Calculated properties

formula & space group & case & theory & remark & result \\
\hline
one Cl atom on free-standing graphene with a divacancy & - & where it lands & rev-vdW-DF2 on r2SCAN+rVV10 geometries & the spin state depends on the k-mesh & magnetic moment from the integrated net spin density 0.00 Bohr magnetons \\
α-Al2O3 & R-3c & Hf on Al's site next to Zn on Al's site, charge 0, atom: O with 2 Al at 1.84 Å, 1 Hf at 2.05 Å and 1 Zn at 2.31 Å, 2.0 Å from the defect & PBEsol ΔSCF on r2SCAN geometries & such values missed their lab check & O 1s core-level shift relative to the perfect crystal -0.40 eV \\
regular Si-O bond near the interface of HfO2/nitrided SiO2 on Si(001) & - & 1.4 Å into the amorphous SiO2 from interface 2, the first interface of SiO2 with HfO2, total charge 0, reaction: Si-O + H2O → Si-OH + H-O & HISS & one path at one site in one model; not checked against measurements & barrier height for the reverse reaction 0.38 eV \\
HfZrO4 & Pc & Sc on Hf's site next to a vacancy of O, polar orthorhombic phase, Hf and Zr in alternate (001) planes, charge +1, on the O site with 2 Hf at 2.04 to 2.13 Å and 1 Zr at 2.17 Å & r2SCAN meta-GGA & - & O Bader charge (mean of 2 atoms, 3.1 Å from defect centre) -1.32 e; Zr Bader charge (one atom, 3.2 Å from the defect center) 2.63 e; O Bader charge (one atom, 3.2 Å from the defect center) -1.32 e; Hf Bader charge (one atom, 3.2 Å from the defect center) 2.60 e; O Bader charge (one atom, 3.3 Å from the defect center) -1.36 e; O Bader charge (one atom, 3.4 Å from the defect center) -1.34 e \\
PZT 50/50 (Pb2ZrTiO6) & R3m & vanadium-for-titanium substitution & r2SCAN with HSE06 band edges & less sure for a partly filled d or f shell; the host's gap is unsure; this method missed its lab check & trap level Et − Ev (+/0) 1.99 eV; donor ionization energy (+/0) 1.89 eV; acceptor ionization energy (0/-) 2.51 eV; trap depth Ec − Et (0/-) 1.37 eV; trap level Et − Ev (-/2-) 3.26 eV; trap depth Ec − Et (-/2-) 0.62 eV \\
the reaction HfH(Cp)* → HfH* + (Cp)* on Hf/N-terminated HfN(100) & - & - & harmonic transition-state theory on optB88-vdW//rev-vdW-DF2 & the same calculation in rev-vdW-DF2 missed its lab check on barriers & 200 °C forward rate constant, log10(k/s⁻¹) -5.3; 300 °C forward rate constant, log10(k/s⁻¹) -2.0; 400 °C forward rate constant, log10(k/s⁻¹) 0.2; common logarithm of the rate constant of the back reaction in s⁻¹ per site, at 300 °C and unit coverages 7.2 \\
ferroelectric o-phase (Pca21) HfO2 (001) layer between two grounded Ti-terminated TiC (111) contacts & - & NaCl-type TiC strained onto a film of 8 cation planes, sharp-interface monodomain model, polarization relative to the cubic CaF₂-type structure & LDA on r2SCAN+rVV10 geometries & the same calculation in HSE06 missed its lab check; the film became distorted at an interface & electron Schottky barrier height with polarization pointing away from the interface 0.88 eV; electron Schottky barrier height with polarization pointing toward the interface 0.44 eV; hole SBH at the interface on the tail side of the polarization vector 3.38 eV; Schottky barrier for holes ΦBp (P toward the contact) 3.82 eV \\
gas-phase proton-transfer reaction RhCl(CO)2 + CH3CH2OH → Rh(CH3CH2O)(CO)2 + HCl & - & - & transition-state theory with Eckart tunneling on ωB97M-V//ωB97X-D3(BJ) & this method missed its lab check on rates & log10 per-collision reaction probability (HPL, 100 °C) -10.7; log10 per-collision reaction probability (HPL, 200 °C) -9.7; log10 per-collision reaction probability (HPL, 300 °C) -9.1; log10 per-collision reaction probability (HPL, 400 °C) -8.6 \\
m-hafnium oxide & - & point defect S_{O}, charge +4, on the O site with 3 Hf at 2.04 to 2.14 Å, atom: S with 2 O at 1.63 to 1.68 Å and 4 Hf at 2.51 to 3.25 Å, part of the defect & r2SCAN ΔSCF & such values missed their lab check, which had only other elements; metastable, as the same atoms form a lower defect & ΔEB(S 2p) relative to S_O (q = 0) 6.00 eV; initial-state S 2p binding-energy shift with respect to the S_O defect with charge 0 5.81 eV; S 2p XPS shift due to final-state effects (referenced to sulfur substituting for oxygen in the 0 charge state) 0.19 eV \\
IGZO (InGaZnO4) & P2/m & Li_{Zn}–F_{i}, no cation disorder, net spin moment per supercell 4 μB in charge state +2 and 3 μB in charge state +1 & DD-r2SCAN + one-dimensional multiphonon theory with HSE06 coupling & the same atoms are lower as another defect; from an extrapolated curve; such values missed their lab check badly, and real capture can be far faster & σp(T = 300 K) for direct multiphonon capture of a hole at a defect of charge +1 3e-18 cm² \\
m-ZrO2(-111) surface without adsorbates & - & band of the antisymmetric C-H stretch of CH3 bonded to Si (6 modes per cell) at the reacting site after the step SiMe3(NMe2) → SiMe3* + NMe2*, in-plane cell area of 1.3 nm² & DFT (PBEsol) & the product may have lower forms & average bond length for the stretching mode 1.104 angstrom \\
clean (10-10) surface of wurtzite ZnO & - & F atom (in F5W; bonded to W, and to Zn of the surface) of the adsorbed product of the step WF6 → WF5* + F*, adsorption density 0.75 nm⁻² & HSE06 ΔSCF on r2SCAN+rVV10 geometries & its lab check passed, but had no case like this; the product may have lower forms; less sure, as electrons probably drifted into a level that the hole pulls down & binding energy Eb of the fluorine 1s level with respect to the vacuum level of the surface without adsorbates (calibrated to one measured line) 691.29 eV \\
cubic gallium phosphide & - & Zn_{Ga}–Zn_{Ga}, charge -1, spin 1/2, about C2v symmetry, nucleus: Ga with 4 P at 2.32 to 2.37 Å, 2.32 Å from the atom with the most spin, mean of 2 alike & HSE06 hybrid DFT & probably depends on the cell's size; the isotropic part lacks core polarization & gallium-69 hyperfine parameter along the principal axis of weakest coupling -37.6 MHz; ⁶⁹Ga A-tensor eigenvalue of intermediate magnitude -38.2 MHz; ⁶⁹Ga principal hyperfine coupling constant (largest in magnitude) -40.4 MHz \\
single W adatom at a close-packed step of Ir(100) & - & - & transition-state theory on PBEsol with r2SCAN+rVV10's prefactor & the same calculation in r2SCAN+rVV10 missed its lab check on barriers; the adatom is metastable, as it's lower once it enters or rearranges the surface & per-path rate constant for interlayer hopping down the step at 25 °C 5.6e-26 s⁻¹; per-path rate constant for interlayer hopping down the step at 100 °C 2.1e-18 s⁻¹; per-path rate constant for interlayer hopping down the step at 250 °C 8.9e-10 s⁻¹; per-path rate constant for interlayer hopping down the step at 400 °C 5.4e-05 s⁻¹ \\
O vacancy near the interface of SiO2 on both polar faces of 4H-SiC & - & 0.7 Å into the amorphous SiO2 from interface 2, the C face (000-1) of 4H-SiC against SiO2 & TASK & one site in one model; shallow levels aren't counted & energetically favoured defect charge q throughout the energy gap of 4H-SiC 0.00 e \\
a single Co adatom on one layer of pseudomorphic Ir on Cu(111) & - & - & r2SCAN+rVV10 & the added element's arrangement is assumed & minimum adatom–Ir distance at the TS of the lowest-barrier hop 2.42 angstrom; Δz from the clean surface's topmost atom, at the saddle point of the hop with the lowest activation energy 2.02 angstrom; net Bader charge at the saddle point of the lowest-energy hopping path 0.55 e; absolute Hirshfeld spin moment of the adatom at the saddle point of the easiest hop 2.25 Bohr magnetons \\
gaseous SiF3(O2CH) & - & name: trifluoro(formato)silane & binary-encounter-Bethe (BEB) theory on G0W0 levels//ωB97X-D3(BJ) & not checked against measurements & kiz (Maxwellian, Te = 2 eV) 3.7e-17 m³/s; kiz (Maxwellian, Te = 3 eV) 5.3e-16 m³/s; kiz (Maxwellian, Te = 5 eV) 5.6e-15 m³/s; kiz (Maxwellian, Te = 10 eV) 4.3e-14 m³/s \\
(01-12) facet of InF3 & - & top In atom (originally bonded to 6 F) carrying 1 CH3CN, surface area of 1.17 nm² per cell & r2SCAN+rVV10 & - & In Bader charge 2.22 e; total ligand charge from Bader analysis 0.12 e; outward movement of the In atom 0.05 angstrom; shortest bond length between the In atom and the surface 2.05 angstrom; number of remaining In–surface bonds 5 \\
zinc blende indium phosphide & F-43m & point defect Ru_{In}, lowest-energy configuration for each charge state & r2SCAN meta-GGA & the spin is unsure & lowest eigenvalue of the elastic dipole tensor in charge state -1, with the Fermi level at the VBM (positive for lattice expansion) -10.5 eV; intermediate principal value of the elastic dipole tensor (positive = expansive) for charge state -1, Fermi level at the VBM -4.8 eV; largest eigenvalue of the defect force-dipole tensor at charge -1, with the Fermi level at the valence band edge (positive when the defect expands the lattice) -4.8 eV \\
a single Na adatom on TiN(111), with a full layer of NH in the places of the next N & - & - & RPBE & the same calculation in r2SCAN+rVV10 missed its lab check on metal adatoms; an idealized termination & E_ads (vs. isolated atom, negative = bound) -0.792 eV \\
aqueous-phase scission of the germanium–silicon bond in Ge(SiH3)(OH)F-SiH3 (a molecular model for SiGe) by the OH⁻ ion & - & 3 additional explicit H₂O, etchant at 1 mol L⁻¹, associative reaction path & r2SCAN-D4/SMD//B3LYP-D4 & this method missed its lab check & free energy of the pre-reaction complex with respect to the isolated reactants at 25 °C -8.1 kJ/mol; Gibbs free energy difference ΔG at 25 °C of transition state 1 (Ge-O formation accompanied by H transfer) with respect to the sum of the isolated reactants 6.3 kJ/mol; free energy of intermediate 1 (adduct) at 25 °C with respect to the separated reactants -15.8 kJ/mol; G_rel(TS2) at 25 °C (Ge–Si bond rupture, isolated reactants = 0) 69.8 kJ/mol; ΔG(IM2) relative to isolated reactants (bond cleaved, new group on central atom, T = 25 °C) 63.3 kJ/mol; relative Gibbs energy of the third transition state (hydrogen transfer, 25 °C, separated reactants = 0) 59.5 kJ/mol \\
hydroxylated α-cristobalite SiO2(101) with 4.9 single silanols per nm² & - & reaction O-ZnCl* + H → O-Zn* + HCl (ligand's removal by a hydrogen atom; following O-H* + ZnCl2 → O-ZnCl* + HCl; the grafted Zn is bonded to one O and one OH of the surface), A = 1.63 nm² per surface cell & transition-state theory on r2SCAN+rVV10 & not checked against measurements & decadic logarithm of the rate per available site in 1/s, from the gas phase over the barrier, at 1 Torr and 100 °C -0.2; decadic logarithm of the rate per available site in 1/s, from the gas phase over the barrier, at 1 Torr and 200 °C 1.0; decadic logarithm of the rate per available site in 1/s, from the gas phase over the barrier, at 1 Torr and 300 °C 1.8; decadic logarithm of the rate per available site in 1/s, from the gas phase over the barrier, at 1 Torr and 400 °C 2.4 \\
hexagonal lanthanum oxide & - & point defect Cr_{La}, charge -2, spin 5/2, about C1 symmetry, nucleus: La with 7 O at 2.35 to 2.95 Å, 3.37 Å from the atom with the most spin, mean of 2 alike & HSE06 hybrid DFT & this charge is never the stable one; the ground state is unsure & atomic spin population (Voronoi partitioning) 0.022 electrons; l = 1 component of the spin population in the atom's PAW sphere 0.001 electrons; d-orbital spin population in the atom's PAW sphere 0.007 electrons; f-orbital spin population in the atom's PAW sphere 0.004 electrons \\
gaseous Sb(CF3) & - & name: (trifluoromethyl)antimony & G0W0@ωB97X-D3(BJ)//ωB97X-D3(BJ) & not checked against measurements & EB of occupied level 7 (numbered from the HOMO, degenerate levels grouped) 16.6 eV; EB of occupied level 8 (numbered from the HOMO, degenerate levels grouped) 17.0 eV; EB of occupied level 9 (numbered from the HOMO, degenerate levels grouped) 19.6 eV; EB of occupied level 10 (numbered from the HOMO, degenerate levels grouped) 19.8 eV; EB of occupied level 11 (numbered from the HOMO, degenerate levels grouped) 19.9 eV; EB of occupied level 12 (numbered from the HOMO, degenerate levels grouped) 23.2 eV \\
zinc-blende CdTe & F-43m & F on Te's site next to a vacancy of Cd, charge +1, atom: F with 2 Cd at 2.20 Å, part of the defect & HSE06 ΔSCF on r2SCAN geometries & such values missed their lab check, which had only other elements & ΔEB(F 1s) relative to F_Te (q = +1) -0.10 eV \\
substitutionally Br-doped w-CdSe (P6_3mc), Br on 6.25% of the Se sites, 1.1×10²¹ cm⁻³ & - & ordered doping with neutral centers, lattice parameters constrained to undoped r2SCAN+rVV10 values, excluding spin-orbit coupling & HSE06 on r2SCAN geometries & this method missed its lab check & calculated Δ(EC − EV) on doping for the host-like band edges -0.136 eV \\
niobium carbide (NbC) & Fm-3m & point defect Pt_{i} & r2SCAN meta-GGA & not checked against measurements; it pushes an atom of C off its site & solution energy of Pt relative to bulk Pt 7.26 eV \\
F/Si(100) at a coverage of 13.5 atoms/nm² (starting from the clean p(2×2) buckled-dimer surface) & - & one impact of a neutral 25 eV Kr atom, normal incidence, aimed 0.1 Å from the highest Si atom, on a line passing 1.30 Å from F 0.8 Å above the top and 1.50 Å from F 0.6 Å above the top, slab at 0 K, depth measured below the host's highest atom, negative above it & r2SCAN molecular dynamics & one trajectory, not a mean & projectile KE after 88 fs 0.13 eV; projectile KE after 130.3 fs 0.42 eV; projectile KE after 171.8 fs 0.53 eV; projectile KE after 212.2 fs 0.58 eV; projectile KE after 253.8 fs 0.62 eV; projectile KE after 295.8 fs 0.63 eV \\
wurtzite gallium nitride & P63mc & Mn_{Ga}–V_{N}, net spin moment: 5 μB for charge 0, 4 μB for charge -1 & r2SCAN + one-dimensional multiphonon theory with HSE06 coupling & other routes probably dominate; such values missed their lab check badly, and real capture can be far faster & electron capture cross section by direct multiphonon emission at 300 K for the defect in charge state 0 2.9e-19 cm²; σp(T = 300 K) for direct multiphonon capture of a hole at a defect of charge -1 4.7e-24 cm² \\
Al(CH3)2 adsorbate on the Al3Sc(111) slab with mixed Al–Sc termination and a pre-existing I adlayer of 5.2 atoms/nm² & - & in-plane cell area 1.16 nm² & rev-vdW-DF2 & the layer rearranges into a higher form than its reference, and a lower one may exist & net charge of the adsorbed species by Bader analysis 0.18 e; ΔΦ_ads -0.09 eV; highest adsorbate normal-mode frequency (harmonic approximation) 3028 1/cm \\
excess Zn atom in non-crystalline Ru46W28N26 & - & relaxation started from the biggest holes in the network, averaged over sites & r2SCAN meta-GGA & not checked against measurements; a learned potential made the glass; the glass settled further at some sites; an estimate, as the glass settled further at some sites & solution energy relative to bulk Zn 0.09 eV \\
a single Mn adatom on Au(111) under 1.5% of biaxial tension & - & - & transition-state theory on r2SCAN+rVV10 & not checked against measurements; only a scale, as the barrier is under 3 kT & adatom hop rate per path along the easy diffusion direction at 25 °C 2.1e+11 s⁻¹; adatom hop rate per path along the easy diffusion direction at 100 °C 3.5e+11 s⁻¹; adatom hop rate per path along the easy diffusion direction at 250 °C 6.3e+11 s⁻¹; adatom hop rate per path along the easy diffusion direction at 400 °C 8.7e+11 s⁻¹ \\